DFT results

We ran spin-polarised G₀W₀@r2SCAN on PbNi₂Re₂TeO₁₄ in P3, No. 143 (start: r²SCAN) and found that its margin from the conduction edge up to the lowest empty d level by G0W0 from r2SCAN is 1.35 eV.